formula  case  method  remark  Bader charge of C (ground state) [e]  Bader charge of C (with the core hole, counting its charge) [e]
amorphous SiO$_2$ bearing 2.1 trimethylsiloxy (OSiMe3) groups and 2.1 OH per nm²  surface C atom (bonded to 3 H, and to C of the adsorbate; 1.2 Å above the adsorbate-free surface's top heavy atom) beside reacted benzaldehyde (turned into C8H9O (with CH3 from the slab, on Si)), surface concentration Γ = 0.69 nm⁻²  r2SCAN on r2SCAN+rVV10 geometries  one small patch, and a learned potential made the glass; the surface is metastable, as it has a lower form; other products may be lower  0.01  -1.12